When Fe_Si in beta-Si3N4 (net magnetization 4 μB (q = 0), 5 μB (q = -1)) is calculated with HSE06 + one-dimensional multiphonon theory (remark: the spin is unsure; may be a broken-symmetry spin state; from an extrapolated curve; near or past the s-wave limit, so it only shows fast capture; such values missed their lab check badly, and real capture can be far faster), the direct NMP hole capture cross section, 300 K, charge state -1 is 1.1e-13 cm², the direct NMP hole capture cross section, 150 K, charge state -1 is 2.1e-13 cm², the direct NMP hole capture cross section, 450 K, charge state -1 is 7e-14 cm², the nonradiative hole capture coefficient at 300 K, direct multiphonon emission, for a centre initially in charge state -1 is 1.2e-06 cm³/s and the thermal activation energy of σp near 300 K, hole capture by the defect in charge state -1 is -0.03 eV.
We ran PBE0-D3(BJ)//ωB97X-D3(BJ) on the gas-phase ion-pair formation e⁻ + WF2Cl3 → WF2Cl2⁺ + Cl⁻ + e⁻ (remark: not checked against measurements) and found that its Eth (thermochemical, 0 K) is 8.04 eV.